DFT results

DFT-r2SCAN gives an O atom (bonded to 1 Ga and 2 Zn; 3.81 Å from the defect) at interstitial H (charge -1; as a hydroxyl; nearest metals Ga at 2.4 Å, Zn at 2.5 Å, Zn at 2.6 Å, Zn at 2.6 Å and Ga at 2.7 Å) in amorphous oxide of Ga and Zn in the atomic ratio 2:1 (remark: not checked against measurements; a learned potential made the glass; metals trap two of the electrons; includes a lasting rearrangement of the glass; without the cell's charged background, about 0.2 eV higher per unit of positive charge; with the core hole its sign may differ) an initial-state ΔBE(O 1s) vs. the O mean in the defect-free film of -0.09 eV and an initial-state O 1s core-level binding energy shift relative to the same atom in the defect-free structure of 0.30 eV.